formula; space group; system; functional; remark; result
α-AlF3(01-12) with one added AlF3 unit; -; ligand transfer F* + B(CH3)3 → CH3* + BF(CH3)2, which hands CH3 to the added Al atom (originally bonded to 5 F), 1.92 nm² cell; ωB97M-V//r²SCAN+rVV10; "r2SCAN+rVV10 missed its lab check on barriers; a higher saddle may lie on the way; the saddle covers only a later part of the step; the saddle covers only part of the step"; reverse barrier (from the adsorbed products) 0.77 eV
A-type La₂O₃; -; V_O-F_O complex, charge -3, spin 1, on the O site with 6 La at a mean 2.73 Å and the O site with 4 La at a mean 2.39 Å, about C1 symmetry, nucleus: La with 6 O at 2.31 to 2.72 Å and 1 F at 2.95 Å, 3.83 Å from the atom with the most spin; r²SCAN on HSE06 geometries; the ground state is unsure; net spin on the atom (in its Voronoi cell) 0.164 electrons
zinc-blende GaAs; F-43m; Be on Ga's site next to Ga on As's site, charge -1, C3v symmetry; RPBE at r²SCAN's lattice; -; mean distance from Be to 3 As neighbours (for the defect's Be, 64-site cell, one k-point) 2.202 Å
the reaction SiH2I2* → SiHI2* + H* on Si-terminated IrSi(011) (axes b < a < c) precovered with 8.9 Cl per nm²; -; 1.57 nm² cell; harmonic transition-state theory on optB88-vdW//rev-vdW-DF2; "the same calculation in rev-vdW-DF2 missed its lab check on clean surfaces' barriers; only an estimate, as no saddle converged"; "log10 of the backward rate constant in s⁻¹ (300 °C, per site at unit coverages) -2.7; log10 of the reaction probability per collision from the gas (300 °C, if the layer doesn't block it) -9.4"
(1̄11)-oriented monoclinic HfO₂ after surface hydroxylation (2.3 × 10¹⁴ terminal and 2.3 × 10¹⁴ bridging OH groups/cm²); -; "Cl atom (bonded to Hf of the surface; accepting an H bond from O) of reacted SiMeCl3 (split into CH3Cl2Si (on Hf and O) and Cl (on Hf)), coverage = 0.76/nm2"; r²SCAN+rVV10; other products may be lower; "bond length Cl-Hf (to the surface) 2.49 Å; hydrogen-bond length from H to its acceptor (accepted from O) 2.29 Å; height above the adsorbate-free surface's top heavy atom 0.9 Å"
amorphous In-Zn oxide (In:Zn = 1:1); -; "O atom (bonded to 2 In and 2 Zn; 2.55 Å from the defect) at an O vacancy (charge +2; the missing O was bonded to 4 In; nearest metals In at 2.2 Å, In at 2.3 Å, In at 2.4 Å, In at 2.8 Å and Zn at 3.2 Å)"; LAK on r²SCAN geometries; "such values missed their lab check; a learned potential made the glass"; quadrupole coupling C_Q of ¹⁷O 3.42 MHz
the reaction cyclo[CH2CHCHCHCHCH]* → C6H6* + H* on Rh(100); -; -; optB88-vdW//rev-vdW-DF2; "the same calculation in rev-vdW-DF2 missed its lab check; the saddle is mainly another motion than the bond's breaking"; activation barrier from the adsorbed reactant 0.28 eV
Al₀.₂₅Ga₀.₇₅N grown pseudomorphically on GaN(0001); -; "N atom (bonded to 4 Ga at 1.91 to 1.99 Å; 2.3 Å from the defect's centre; 1.6 Å into the GaN from the interface at the Ga face (0001) of GaN) at interstitial H (charge -1; 2.9 Å into the GaN from the interface at the Ga face (0001) of GaN) in a stack"; r²SCAN ΔSCF on HSE06 geometries; "atoms' shifts narrowly missed their lab check; one small model of the interface; the alloy is an ordered stand-in"; core-level N 1s binding-energy shift (relative to the mean line inside the GaN without the defect) -0.52 eV
intermediate in the aqueous oxidation of the Ge-Si bond of GeH(SiH3)2-SiH3 (a cluster model of SiGe) by H2O2 with NH3; -; "3 further explicit waters, etchant at 1 mol/L, its parts already together, multistep oxidation; at this point: with the bond whole"; ωB97M-V/SMD//B3LYP-D4; -; "Ge-Si Wiberg bond order (bond to the leaving group) 0.94; intrinsic atomic orbital charge on the central Ge -0.14 e; intrinsic atomic orbital charge on the leaving Si 0.56 e"
an N vacancy with added 2 F near the interface of Al2O3 on Al0.25Ga0.75N(0001); -; 1.5 Å into the Al0.25Ga0.75N from interface 1, the Ga face, (0001), of Al0.25Ga0.75N against Al2O3; r²SCAN; "one site in one model; includes a wider rearrangement of the stack; the same calculation in HSE06 missed its lab check"; transition level above valence band of Al0.25Ga0.75N (+1/-1) 2.41 eV
amorphous In-Zn mixed oxide with a molar In-to-Zn ratio of 2:1; -; "O atom (of a hydroxyl; neighbours Zn at 2.00 Å (which has 4 O), In at 2.32 Å (6 O), In at 2.46 Å (6 O); H at 0.969 Å; 0.97 Å from the defect) at an O vacancy holding two H (charge +2; as one H on metal and a hydroxyl; the missing O was bonded to 1 In and 2 Zn; nearest metals Zn at 1.7 Å, In at 2.1 Å, Zn at 2.5 Å, In at 3.4 Å and In at 3.5 Å)"; LAK on r²SCAN geometries; "such values missed their lab check; a learned potential made the glass"; "quadrupole coupling C_Q of ¹⁷O -6.45 MHz; field-gradient asymmetry η 0.37"
aqueous Si-Si bond oxidation reaction SiH₂(SiH₃)-SiH₃ + H₂O₂ (cluster model of silicon); -; with 2 extra water molecules treated explicitly, 1 mol L⁻¹ etchant, oxidation via a multistep mechanism; ωB97M-V/SMD//B3LYP-D4; this method missed its lab check; "electronic energy of the reactant complex relative to the separated reactants -17.9 kJ/mol; electronic energy of the first transition state relative to the separated reactants (Si-O forms) 73.4 kJ/mol; electronic energy of the intermediate relative to the separated reactants (with the bond whole) 67.3 kJ/mol; electronic energy of the second transition state relative to the separated reactants (Si-O forms, Si-Si breaks and O-O breaks) 73.8 kJ/mol; electronic energy of the product complex relative to the separated reactants -515.5 kJ/mol"
monoclinic ZrO2; P21/c; Cr on Zr's site, charge -2, spin 2, about C1 symmetry, nucleus: O with 3 Zr at 2.06 to 2.15 Å, 3.32 Å from the atom with the most spin; r²SCAN on HSE06 geometries; -; "quadrupole coupling eQVzz/h of ¹⁷O -0.52 MHz; net spin on the atom (in its Voronoi cell) 0.016 electrons"
non-crystalline In–Ga–Zn oxide with [In]:[Ga]:[Zn] = 3:2:1; -; "Ga atom (neighbours O at 1.82, 1.83, 1.90 and 1.97 Å; nearest metal Ga at 2.82 Å; 1.86 Å from the defect) at an O vacancy (charge +2; the missing O was bonded to 1 In and 2 Ga; nearest metals Ga at 1.9 Å, Ga at 2.1 Å, In at 2.1 Å, In at 3.3 Å and Ga at 3.5 Å)"; r²SCAN ΔSCF; "not checked against measurements; a learned potential made the glass; includes a lasting rearrangement of the glass; without the cell's charged background, about 0.2 eV higher per unit of positive charge"; core-level Ga 2p binding-energy shift (relative to its element's mean in the defect-free film) 0.74 eV
aqueous Si-O scission with HF as the etching species (Si(OH)₂F-OSi(OH)₃ cluster for SiO₂); -; 1 explicit waters beyond the reactants, c(etchant) = 1 mol/L, associative; ωB97M-V/SMD//B3LYP-D4; this method missed its lab check; "electronic energy of the reactant complex relative to the separated reactants -35.8 kJ/mol; electronic energy of the first transition state relative to the separated reactants (Si-F forms and H transfer) -13.1 kJ/mol; electronic energy of the first intermediate relative to the separated reactants (adduct) -35.7 kJ/mol; electronic energy of the second transition state relative to the separated reactants (H transfer) -35.8 kJ/mol; electronic energy of the second intermediate relative to the separated reactants (adduct) -43.5 kJ/mol; electronic energy of the third transition state relative to the separated reactants (2 H transfers) -4.8 kJ/mol"
(101) face of α-cristobalite SiO₂ functionalized with 4.9 Si–H per nm²; -; one impact of a neutral 25 eV Ar atom, target at 0 K, bombarded at normal incidence, line of incidence 0.66 Å from H (0.8 Å above the surface) and 1.16 Å from Si (0.5 Å deep), depth zero at the highest host atom, negative on the vacuum side; r²SCAN molecular dynamics; "the total energy wasn't well conserved; one trajectory, not a mean"; "gain in potential energy (at 1.2 fs) 0.00 eV; gain in potential energy (at 7.1 fs) 0.13 eV; gain in potential energy (at 13 fs) 0.99 eV; gain in potential energy (at 19 fs) 3.90 eV; gain in potential energy (at 26.1 fs) 5.69 eV; gain in potential energy (at 33.5 fs) 7.90 eV"
wurtzite BeO; P63mc; Ga on Be's site, charge -1, no free-carrier scattering, 1e20 defects/cm³, averaged over directions; PBEsol (partly with r²SCAN force constants) + T-matrix and Boltzmann transport; "the same calculation in r2SCAN missed its lab check on dopants that give free carriers; the defect's scattering is probably a little low"; "lattice thermal conductivity at 300 K (free paths limited by boundaries to 20 nm) 37.7 W/(m K); lattice thermal conductivity at 300 K (free paths limited by boundaries to 100 nm) 68.8 W/(m K); lattice thermal conductivity at 300 K (free paths limited by boundaries to 1000 nm) 93.6 W/(m K)"
O₂ adsorbed on hydroxylated tetragonal SrTiO₃(001), SrO-terminated, with 3.3 OH bridging two Sr and 3.3 lattice OH per nm²; -; 0.83 intact molecules per nm²; r²SCAN+rVV10; "the real surface's reconstruction is left out; the surface is metastable, as it has a lower form"; "net Bader charge on the adsorbate -0.03 e; vacuum level shift on adsorption -0.02 eV; magnitude of the adsorbate's Hirshfeld spin moment 1.96 μB"
monoclinic Ga₂O₃; -; As_Ga, charge +1, spin 1/2, on the Ga site with 4 O at a mean 1.84 Å, about Cs symmetry, nucleus: Ga with 6 O at 1.91 to 2.10 Å, 3.52 Å from the atom with the most spin, mean of 2 alike; DD-PBE0 on HSE06 geometries; this charge is never the stable one; "quadrupole coupling eQVzz/h of ⁶⁹Ga 12.4 MHz; net spin on the atom (in its Voronoi cell) 0.004 electrons"
bare (100) face of Ge with tilted dimers in p(2×2) periodicity; -; one impact of a neutral 25 eV Ar atom, θ_i = 0°, b = 1.00 Å from Ge at −1.6 Å and 1.57 Å from Ge at −3.0 Å relative to the top, T_slab = 0 K; r²SCAN+rVV10 on r²SCAN geometries; "not checked against measurements; not converged with the k-mesh; one trajectory, not a mean"; lasting energy change (of the relaxed slab and whatever left it, at rest, over the untouched slab and the free projectile) 4.62 eV
H in a subsurface interstitial site below the Si-terminated (101̄1) face of MoSi₂ in its hexagonal form; -; H areal density 1.4 nm⁻², energetically preferred site between 2.15 and 4.3 Å deep; RPBE on rescaled rev-vdW-DF2 geometries; the same calculation in rev-vdW-DF2 missed its lab check on pure metals; "absorption energy (H taken from gaseous ½ H2, negative if exothermic) 1.11 eV; energy relative to H on the surface 1.43 eV"
gaseous CH3CHFCH3; -; name: 2-fluoropropane; binary-encounter-Bethe (BEB) theory on G0W0 levels//ωB97X-D3(BJ); this method missed its lab check; peak total electron-impact ionization cross section 9.35 Å²
substitutional H on an O site (H_O) in amorphous InGaZnO₄ quenched at 270 K/ps; -; H attached to Ga (1.68 Å) and a second Ga (1.85 Å), 2.33 Å from the closest O, charge state q = -1; r²SCAN; "a learned potential made the glass; this method's wavenumbers just missed their lab check"; "highest harmonic wavenumber of H 1522 cm-1; Bader charge of H -0.47 e"
OH⁻ attack on an InF₂(H₂O)-NHIn(OH)₂(H₂O) cluster representing InN with In–N bond rupture in aqueous medium; -; hydrolysis in 1 M etchant with 3 extra explicit solvent waters; ωB97M-V/SMD//B3LYP-D4; "this method missed its lab check; includes the metal's uptake of water; the metal may hold too few waters; forms with a further bridge, which can be much lower, were left out"; "electronic energy of the reactant complex relative to the separated reactants -165.8 kJ/mol; electronic energy of the transition state relative to the separated reactants (In-N breaks) -103.3 kJ/mol; electronic energy of the product complex relative to the separated reactants -164.2 kJ/mol"
PtF₆ adsorbed on Si-terminated PtSi(011) (axes b < a < c) precovered with 5.7 Cl per nm²; -; lateral cell area: 1.58 nm²; rev-vdW-DF2; "the surface itself rearranges; the layer rearranges into a higher form than its reference, and a lower one may exist; an adsorbed state may be short-lived"; "net Bader charge on the adsorbate -1.82 e; work function change on adsorption 0.98 eV; highest harmonic wavenumber of the adsorbate 639 cm-1"
sinoite (N₂OSi₂); -; Bi_Si, charge -2, spin 1/2, about C1 symmetry, nucleus: N with 2 Si at 1.64 Å, 2.65 Å from the atom with the most spin; r²SCAN on HSE06 geometries; "this charge is never the stable one; in a test radical the isotropic part was over 25% off the all-electron value"; "isotropic ¹⁴N hyperfine coupling a 37.5 MHz; axial ¹⁴N hyperfine coupling b (A∥ = a + 2b) 5.68 MHz"
4H-CSi; -; Ti_Si-N_C complex, 4H polytype, charge 0, spin 1/2, on the hexagonal site of C and the quasi-cubic site of Si, about Cs symmetry, nucleus: Ti with 3 C at 2.01 to 2.13 Å and 1 N at 2.11 Å, part of the defect and with the most spin; HSE; "transition-metal guests' couplings missed their lab check; much of the isotropic part may be the PAW potential's error; the orbital term is left out, and may be large"; "principal ⁴⁷Ti hyperfine value (smallest in size) 9.81 MHz; principal ⁴⁷Ti hyperfine value (middle in size) 32.1 MHz; principal ⁴⁷Ti hyperfine value (largest in size) 59.9 MHz; core-polarization part of the isotropic ⁴⁷Ti hyperfine coupling 51.2 MHz"
a single Co adatom at an A step (with a square microfacet) of Re(0001); -; -; transition-state theory on PBEsol with r²SCAN+rVV10's prefactor; "the same calculation in r2SCAN+rVV10 missed its lab check on barriers; functionals disagree on its spin"; "rate per path of hopping on the terrace (25 °C) 380000 s⁻¹; rate per path of hopping on the terrace (100 °C) 9.3e+06 s⁻¹; rate per path of hopping on the terrace (250 °C) 3.6e+08 s⁻¹; rate per path of hopping on the terrace (400 °C) 2.7e+09 s⁻¹"
extra carbon atom in an interstitial position near the SiO₂/SiC(112̄0) boundary (4H polytype); -; 1.3 Å into the amorphous SiO2 from interface 2, bonded to 1 C + 1 H + 1 O + 1 Si at charge +2, bonded to 1 O + 2 Si at charge -2; r²SCAN; "one site in one model; one charge is only metastable; includes a wider rearrangement of the stack; the same calculation in HSE06 missed its lab check"; transition level above valence band of 4H-SiC (-1/-2) 3.34 eV
tungsten on the gallium site with added hydrogen near the interface of a-Al₂O₃ on a-InGaZnO₄; -; 2.6 Å into the a-InGaZnO₄ from interface 2; HISS; "one site in one model; includes a wider rearrangement of the stack; an unsure charge correction; its depth differs with its charge; not checked against measurements"; "binding energy (positive if bound) relative to a free H atom (Fermi level at the VBM of amorphous InGaZnO4) 6.55 eV; binding energy (positive if bound) relative to a free H atom (Fermi level at mid-gap of amorphous InGaZnO4) 4.78 eV; binding energy (positive if bound) relative to a free H atom (Fermi level at the CBM of amorphous InGaZnO4) 3.00 eV"
cadmium-doped InSb (F-43m) with a dopant concentration of 9.0×10²⁰ atoms/cm³ (6.25% of the indium replaced); -; non-SOC calculation, ordered array of charge-neutral dopants, undoped r2SCAN+rVV10 cell parameters; r²SCAN; the same calculation in HSE06 missed its lab check; "rise of the absorption edge 0.626 eV; optical effective mass of the holes 0.402 m_e; unscreened plasma energy 1.76 eV"
reaction Ni(dmap)2* → Ni(CH3N(CH3)CH2C(CH3)O)(dmap)* + H* on Ni/Si-terminated NiSi(111) precovered with 1.3 dmap per nm²; -; 1.54 nm² cell, dmap: 1-dimethylamino-2-propoxide; rev-vdW-DF2; the barrier may be far too high, as the path may not begin at the reactant's lowest pose; "C-H distance in the transition state (breaking bond) 1.49 Å; magnitude of the transition state's imaginary frequency (rigid slab) 744 cm-1; net Bader charge on the adsorbate in the transition state -1.33 e; zero-point correction to the forward barrier -0.24 eV"